DFT results

titanium trialuminide, film, in (111) orientation,, roughly 9 angstroms thick by r2SCAN -> vacuum work function 4.4 eV
tetragonal IrRh2Pt [P4/mmm] by HSEsol+SOC -> N(E) within ~0.2 eV of E_F 0.834 states/eV per atom, Fermi-surface average of v_F 5.356 10⁵ m/s
orthorhombic ScSeCl [Pmmn] by HSE06+D3 -> calculated minimum direct energy gap 2.442 eV
monoclinic CuAu2Te4 (001) surface [C2/m], slab thickness = 12.1 Å by AM05 -> N(E) within ~0.2 eV of E_F 0.518 states/eV per atom
CuGa2AsSe2 [Cmc21] by PBEsol+D3 (remark: doubtful: it includes the strain energy of another functional's geometry) -> ΔE_f -0.3 eV per atom
tetragonal MgAu7Al2 (110) surface [I4/mmm], slab thickness = 8.5 Å by HSE06 -> N(E) within ~0.2 eV of E_F 0.244 states/eV per atom
rhombohedral Ag7Cu2 [R-3] by PBEsol -> ΔE_f 0.1 eV per atom
Cs2MoOF5, film, in (100) orientation,, film thickness ~10 Å, {110}-oriented with respect to the parent cubic axes, Br in place of the outermost F by r2SCAN -> IP 5.6 eV
orthorhombic Au8AgIn2 [Immm] by PBEsol -> N(E) within ~0.4 eV of E_F 0.320 states/eV per atom
orthorhombic MgVO3 (110) surface [Cmcm], slab thickness = 14.0 Å by r2SCAN -> IP 4.5 eV
monoclinic ordered Ba0.5Sr0.5YF5 [C2/m] by PET-MAD-S 1.6 (machine-learned potential) (remark: doubtful: the cells may differ in a second way, such as a distortion that only some of them made, so their differences needn't come from the stated change) -> ΔH_mix relative to SrYF5 (Immm) and BaYF5 (Immm) -10.32 meV/atom
orthorhombic Nb2RuPd5 [Pbam] by HSE06 -> N(E) within ~0.4 eV of E_F 0.415 states/eV per atom
trigonal ordered In0.25Al0.75P0.25As0.75 (11-20) surface [P3m1], slab thickness = 6.1 Å by LDA (remark: doubtful: it includes the strain energy of another functional's geometry) -> surface energy σ 0.8 J m⁻²
rhombohedral AgCu6 (11-20) surface [R-3], slab thickness = 6.8 Å by HSE06 -> N(E) within ~0.2 eV of E_F 0.247 states/eV per atom
orthorhombic Ta4Nb5W [Amm2] by r2SCAN+SOC (remark: doubtful: it includes the strain energy of another functional's geometry) -> ΔE_f 0.0 eV per atom
monoclinic CuInSeS [Cc] by r2SCAN -> θ_D from elastic constants 258.5 K
tetragonal ordered Ga0.25Al0.75Sb [I-42m], tin substitutional on antimony, site fraction 1/20 by r2SCAN (remark: doubtful) -> ΔE_sub 1.2 eV
Mg3Pd [P63/mmc], (11-20) surface, 11.5 Å film by HSE06 (remark: doubtful: it includes the strain energy of another functional's geometry) -> surface energy σ 0.9 J m⁻²
rhombohedral Sc5C (11-20) surface [R-3m], slab thickness = 9.8 Å by PBEsol -> vacuum work function 3.1 eV
Ta5Cr [Cmmm], (010) surface, 13.6 Å film by HISS+SOC -> vacuum work function 5.0 eV
barium disilicide, film, in (010) orientation,, around 8 angstroms thick, outermost barium swapped out for calcium by PBEsol -> avg. NN distance r_NN 2.603 Å, vertical distance between the top and bottom atoms 5.966 Å, nearest-neighbor distance between a substituted site and the rest of the film 2.979 Å
Sc2BiSe [R3m], (11-20) surface, 7.8 Å film by r2SCAN -> conduction band minimum below the vacuum level 3.8 eV
GeC [P42/mnm] by LDA -> direction-averaged hole mass m_h (harmonic mean) 0.592 m0
tetragonal Ba2MgAu3Ge4 [P-4m2], silicon substitutional on germanium (site 1 of 3), site fraction 1/16 by r2SCAN+D3(BJ)-ATM+SOC -> N(E) within ~0.4 eV of E_F 0.354 states/eV per atom